Within transition-state theory on HSE06-D3(BJ)//r2SCAN+rVV10, the reaction WCl4* + H2 → WHCl3* + HCl on model SiOCH (amorphous SiO₂, methylated, Si-CH₃: 2.8/nm², OH: 1.4/nm²) after the step WCl₅ + O-H* → O-WCl₄* + HCl (1.45 nm² supercell, gas pressure 10 Pa) (remark: not checked against measurements; one patch of a glass that a learned potential made; the reference surface relaxed to a lower form; the slab may have a lower form) is found to have a log10 of the net turnover frequency in s⁻¹ at 150 °C, neglecting competing reactions of -8.6, a log10 of the net turnover frequency in s⁻¹ at 250 °C, neglecting competing reactions of -6.5, a log10 of the net turnover frequency in s⁻¹ at 350 °C, neglecting competing reactions of -5.1 and a log10 of the net turnover frequency in s⁻¹ at 450 °C, neglecting competing reactions of -4.0.
Within rev-vdW-DF2//r2SCAN+rVV10, HfCl4 adsorbed on a full inhibitor layer of aniline (bound by aniline → aniline*; 3.3 per nm²), less one molecule per cell, on a-HfO₂ with 6.7 F/nm² (1.19 nm² surface unit cell) (remark: not checked against measurements; includes a rearrangement of the surface; it binds more strongly between the inhibitors; one patch of a glass that a learned potential made; the slab has a lower form) is found to have a molecular E_ads, negative for exothermic adsorption of -1.02 eV.
The reaction Mo(CO)6 → Mo(CO)5* + CO* at a full inhibitor layer of methanethiol (bound by MeSH → CH3S* + ½ H2; 6.2 per nm²) on bare TiN(100) (1.78 nm² cell, gas at 10 Pa) was studied in transition-state theory on rev-vdW-DF2//r2SCAN+rVV10 (remark: not checked against measurements; from a constrained structure, not a true saddle; with estimated vibrations), where its log10(k/s⁻¹) from the adsorbed state at 250 °C equals -23.2.
Within transition-state theory on ωB97M-V//r2SCAN+rVV10, bis(acetylacetonato)dicarbonylruthenium adsorbed on dimerized Si(100)-(2×1) surface saturated with one H atom per dimer atom (2.36 nm² surface unit cell) (remark: not checked against measurements) is found to have a log10[k_des,mol (s⁻¹)] at 150 °C of 11.6 and a log10[k_des,mol (s⁻¹)] at 250 °C of 13.0.
The reaction Hf(NMe2)4 → C8H23HfN4* + H* (by C-H scission; Hf(NMe2)4 = tetrakis(dimethylamido)hafnium) at a full inhibitor layer of (3-aminopropyl)triethoxysilane (bound by APTES → SiC7H18NO2* + C2H5O*; 1.3 per nm²), less one molecule per cell, on clean tungsten (110) surface (1.48 nm² supercell, gas pressure 10 Pa) was studied in transition-state theory on r2SCAN+rVV10 (remark: not checked against measurements; an unconfirmed saddle; with estimated vibrations), where its Arrhenius activation energy referenced to the adsorbed state at 250 °C equals 0.57 eV, its log10 of the forward prefactor in s⁻¹ at 250 °C, with the adsorbed state as the initial state equals 13.1, its log10(k/s⁻¹) from the adsorbed state at 250 °C equals 7.6, its base-10 logarithm of the reverse rate coefficient in s⁻¹ at 250 °C equals -0.7 and its log10 of the reactive uptake coefficient at 250 °C equals 0.0.
(cyclopentadienyl)indium adsorbed on a full inhibitor layer of (dimethylamino)trimethylsilane (bound by SiMe3(NMe2) + H* → SiC3H9* + C2H7N; 2.7 per nm²) on amorphous Al2O3 with 7.2 OH per nm² (1.11 nm² cell) was studied in rev-vdW-DF2//r2SCAN+rVV10 (remark: not checked against measurements; one patch of a glass that a learned potential made; the slab has a lower form), where its molecular E_ads, negative for exothermic adsorption equals -0.46 eV.
Within transition-state theory on optB88-vdW//r2SCAN+rVV10, the reaction [C2H5O]* + HfCl4 → Cl* + [C2H5O]HfCl3 at a full inhibitor layer of ethanol (bound by EtOH + OH* → C2H5O* + H2O; 3.4 per nm²), less one molecule per cell, on amorphous MoO₃ with 4.1 OH/nm² (model of the native oxide on Mo) (1.46 nm² supercell, gas pressure 10 Pa) (remark: not checked against measurements; no saddle was found; one patch of a glass that a learned potential made; the products lie above the transition state; with estimated vibrations) is found to have a log₁₀ of the forward reaction rate per surface site (s⁻¹) at 250 °C, back reaction ignored of 4.1.
Within rev-vdW-DF2//r2SCAN+rVV10, tris(methylcyclopentadienyl)yttrium adsorbed on amorphous Si₃N₄ with 4.3 NH₂ and 4.3 NH per 100 Å² of surface (1.16 nm² surface unit cell) (remark: not checked against measurements; one patch of a glass that a learned potential made; the reference surface relaxed to a lower form; the slab has a lower form) is found to have a molecular E_ads, negative for exothermic adsorption of -1.32 eV.
H2 adsorbed on a full inhibitor layer of (diethylamino)trimethylsilane (bound by SiMe3(NEt2) → SiC7H18N* + ½ H2; 1.9 per nm²) on clean ruthenium (0001) surface (1.57 nm² surface unit cell) was studied in r2SCAN+rVV10 (remark: includes a rearrangement of the surface; the adsorbed molecule has a nearly broken bond), where its difference in cell dipole moment, after minus before adsorption (positive if its positive end points outward) equals -0.22 e Å, its ΔWF upon adsorption equals 0.26 eV, its adsorption-energy ZPE correction equals 0.11 eV and its entropy change upon adsorption within the harmonic approximation, T = 250 °C, p = 1 bar equals -112 J/(mol K).
(tert-butylimido)tris(dimethylamido)tantalum adsorbed on a full inhibitor layer of (dimethylamino)trimethylsilane (bound by SiMe3(NMe2) → SiC5H14N* + ½ H2; 2.0 per nm²) on bare Mo(110) (1.54 nm² cell, gas at 10 Pa) was studied in transition-state theory on rev-vdW-DF2//r2SCAN+rVV10 (remark: not checked against measurements; with estimated vibrations), where its common logarithm of the fraction of sites occupied by the intact molecule at equilibrium at 250 °C, disregarding reactions equals -11.8.
The reaction Ru(cymene)(chd·H)* + H2 → RuH(cymene)* + chd·H2 on hydroxylated monoclinic ZrO2(-111), with 4.5 bridging OH per nm², carrying the product of O-H* + Ru(cymene)(chd) → O-Ru(cymene)(chd·H)* (1.33 nm² cell, gas at 10 Pa) was studied in transition-state theory on optB88-vdW//r2SCAN+rVV10 (remark: not checked against measurements; a lower path may exist), where its log10 of the net turnover frequency in s⁻¹ at 150 °C, neglecting competing reactions equals -10.9, its log10 of the net turnover frequency in s⁻¹ at 250 °C, neglecting competing reactions equals -7.3, its log10 of the net turnover frequency in s⁻¹ at 350 °C, neglecting competing reactions equals -4.9 and its log10 of the net turnover frequency in s⁻¹ at 450 °C, neglecting competing reactions equals -3.2.
Bis(ethylcyclopentadienyl)ruthenium adsorbed on a full inhibitor layer of aniline (bound by aniline + OH* → C6H6N* + H2O; 4.3 per nm²) on non-crystalline InGaZnO₄ with 6.9 surface OH groups per square nanometer (1.16 nm² surface unit cell) was studied in transition-state theory on rev-vdW-DF2//r2SCAN+rVV10 (remark: not checked against measurements; one patch of a glass that a learned potential made; the slab has a lower form; with estimated vibrations), where its activation energy of non-dissociative desorption at 250 °C (Arrhenius) equals 0.55 eV, its log10[k_des,mol (s⁻¹)] at 150 °C equals 11.6 and its log10[k_des,mol (s⁻¹)] at 250 °C equals 12.9.
The initial uptake of tricarbonyl(trimethylenemethane)ruthenium with no inhibitor on bare Ta(110) versus amorphous SiO2 with 4.1 OH per nm² (precursor at 10 Pa) was studied in transition-state theory on optB88-vdW//r2SCAN+rVV10 (no better than guessing on published processes) (remark: r2SCAN+rVV10 missed its lab check on sticking probabilities; first steps on ideal surfaces, not a film's selectivity; one patch of a glass that a learned potential made; the reference surface relaxed to a lower form; the slab has a lower form; this approach missed its lab check on selectivity; uptake on Ta(110) may be too high), where its orders of magnitude by which uptake on Ta(110) is faster than on SiO₂ at 150 °C equals 4.6.
The reaction Si-H* + MoCl5 → Si-Cl* + MoHCl4 on Si₀.₅Ge₀.₅(100)(2×1) at 1 ML H coverage (one H on each dimer atom) (1.22 nm² supercell, gas pressure 10 Pa) was studied in transition-state theory on optB88-vdW//r2SCAN+rVV10 (remark: r2SCAN+rVV10 missed its lab check on sticking probabilities; one random arrangement of the alloy; the saddle may be that of another motion; with estimated vibrations), where its log10 of the net turnover frequency in s⁻¹ at 150 °C, neglecting competing reactions equals 2.8, its log10 of the net turnover frequency in s⁻¹ at 250 °C, neglecting competing reactions equals 2.2, its log10 of the net turnover frequency in s⁻¹ at 350 °C, neglecting competing reactions equals 1.8 and its log10 of the net turnover frequency in s⁻¹ at 450 °C, neglecting competing reactions equals 1.5.
Within transition-state theory on rev-vdW-DF2//r2SCAN+rVV10, the reaction MoO2(acac)2 → C10H13MoO6* + H* (by C-H scission, on the surface's metal atoms; MoO2(acac)2 = bis(acetylacetonato)dioxomolybdenum) on bare TaN(100) (cubic, distorted) (1.54 nm² supercell, gas pressure 10 Pa) (remark: this method missed its lab check on sticking probabilities; crowded by its periodic images; its electronic state is in doubt; other bonds change too; the ideal slab's distortion is peculiar to this cell) is found to have a base-10 logarithm of the reverse rate coefficient in s⁻¹ at 250 °C of 9.9.
The reaction O-H* + Ru(tmm)(CO)3 → O-Ru(CO)3(tmm·H)* (Ru(tmm)(CO)3 = tricarbonyl(trimethylenemethane)ruthenium) at a full inhibitor layer of ethanol (bound by EtOH + OH* → C2H5O* + H2O; 5.7 per nm²), less one molecule per cell, on wurtzite CoO(0001) with 5.7 bridging OH per nm² (a model of native cobalt oxide) (1.40 nm² supercell, gas pressure 10 Pa) was studied in transition-state theory on optB88-vdW//r2SCAN+rVV10 (remark: not checked against measurements; a higher saddle may lie on the way; a product has no bond to the surface, and might desorb; a surface atom is drawn up, over an unknown barrier; from a constrained structure, not a true saddle; other bonds change too; the constraint may raise the top; the product can fall back, so it assumes a further step that takes 1 s; this method nearly closes the oxide's gap; with estimated vibrations), where its log10 of the net turnover frequency in s⁻¹ at 150 °C, neglecting competing reactions equals -27.2, its log10 of the net turnover frequency in s⁻¹ at 250 °C, neglecting competing reactions equals -24.1 and its log10 of the net turnover frequency in s⁻¹ at 350 °C, neglecting competing reactions equals -22.4.